CdTe, +3% axial strain in the [110] direction by r²SCAN (remark: doubtful) => εs 10.9 [experiment: unstrained CdTe (F-43m): static permittivity 10.6 (297 K, from infrared measurement)]
K2NaIBr2 [Immm] by GGA-PBEsol => εs 6.4